Calculated properties

With r²SCAN, we obtain for the (001) surface of rock-salt YN (space group Fm-3m) (14.7 Å film) (remark: doubtful: it includes the strain energy of another functional's geometry) a specific surface energy of 1.14 J/m^2.

With PET-MAD-S 1.6 (machine-learned potential), we obtain for a (110) slab of NaCl-type HfC (13.0 Å thick) a specific surface energy of 3.76 J/m^2. Measurements on HfC (phase not stated) find a mean surface energy of 1.825 J/m² (1773 K, multiphase equilibrium).

With optB88-vdW, we obtain for a (010) slab of SrHfRu4Si4 (space group No. 12) (4.1 Å thick) (remark: doubtful: it includes the strain energy of another functional's geometry) a specific surface energy of 2.01 J/m^2.

Calculations on a (100) slab of matlockite-type BaFCl (6.6 Å thick) with vdW-DF-cx (remark: doubtful: it includes the strain energy of another functional's geometry) yield a specific surface energy of 0.66 J/m^2.

With r²SCAN, we obtain for a (100) slab of ordered RuGe0.5Si0.5 (space group No. 4) (14.3 Å thick) (remark: doubtful: it includes the strain energy of another functional's geometry) a specific surface energy of 1.92 J/m^2.

With GGA-PBEsol, we obtain for the (100) surface of WTiO4 (space group Imm2) (4.0 Å film) a specific surface energy of 0.62 J/m^2.

Calculations on a (110) slab of NbNO (space group No. 109) (7.0 Å thick) with LDA (remark: doubtful: it includes the strain energy of another functional's geometry) yield a specific surface energy of 1.69 J/m^2.

With PET-OMat-S (machine-learned potential), we obtain for a (11-20) slab of ordered Cs0.25K0.75Cl (space group No. 166) (11.6 Å thick) a specific surface energy of 0.21 J/m^2.

Calculations on a (110) slab of ordered Mg0.8Zn0.2O (space group No. 139) (6.3 Å thick) with rigid-ion Morse (force field) yield a specific surface energy of 1.09 J/m^2.

Calculations on a (100) slab of ordered Zr0.5Ti0.5O2 (space group No. 31) (3.9 Å thick) with SevenNet-0 (machine-learned potential) yield a specific surface energy of 0.42 J/m^2.

Calculations on a (110) slab of FeCoNiAl (space group No. 99) (6.1 Å thick) with GGA-PBEsol yield a specific surface energy of 2.01 J/m^2.

With MACE-MPA-0 (machine-learned potential), we obtain for a (11-20) slab of KCaCO3F (space group No. 187) (10.3 Å thick) a specific surface energy of 0.44 J/m^2.

With GGA-PBE, we obtain for a (11-20) slab of hcp Tl (6.9 Å thick) (remark: doubtful: it includes the strain energy of another functional's geometry) a specific surface energy of 0.31 J/m^2. In experiments on Tl (phase not stated), the mean surface energy is 0.56 J/m² (553 K).

Calculations on a (10-11) slab of NaIn2 (space group No. 191) (11.1 Å thick) with GGA-PBE yield a specific surface energy of 0.31 J/m^2.

With GGA-PBE, we obtain for a (110) slab of PbSn4Se5 (space group No. 139) (12.0 Å thick) (remark: doubtful: it includes the strain energy of another functional's geometry) a specific surface energy of 0.07 J/m^2.

Calculations on a (110) slab of MnNi4 (space group No. 139) (3.4 Å thick) with vdW-DF (remark: doubtful: it includes the strain energy of another functional's geometry) yield a specific surface energy of 2.42 J/m^2.

Calculations on a (11-20) slab of ZrNbC2 (space group No. 166) (4.8 Å thick) with SevenNet-0 (machine-learned potential) yield a specific surface energy of 2.99 J/m^2.

With SevenNet-0 (machine-learned potential), we obtain for the (001) surface of delta′-Ti2N (space group I41/amd) (4.4 Å film) a specific surface energy of 1.76 J/m^2.

Calculations on a (110) slab of In (space group No. 139) (4.9 Å thick) with LDA yield a specific surface energy of 0.62 J/m^2. As measured, In (I4/mmm) has a mean surface energy of 0.6 J/m².

With PW91, we obtain for a (10-10) slab of Ti2CN (space group No. 166) (3.5 Å thick) (remark: doubtful: it includes the strain energy of another functional's geometry) a specific surface energy of 2.79 J/m^2.

With GGA-PBE, we obtain for a (0001) slab of alpha-quartz SiO2 (5.5 Å thick) (remark: doubtful: it includes the strain energy of another functional's geometry) a specific surface energy of 2.28 J/m^2. Experimentally, SiO2 (quartz, P3121) has a mean surface energy of 0.78 J/m² (powder).

With r²SCAN, we obtain for the (100) surface of PdNiGe2 (space group Pmn21) (5.3 Å film) a specific surface energy of 1.26 J/m^2.

Calculations on a (001) slab of MnFeGaAs (space group No. 4) (9.4 Å thick) with GGA-PBEsol (remark: doubtful) yield a specific surface energy of 1.57 J/m^2.

With GGA-PBEsol, we obtain for a (110) slab of Heusler LuAu2In (4.9 Å thick) (remark: doubtful: it includes the strain energy of another functional's geometry) a specific surface energy of 1.31 J/m^2.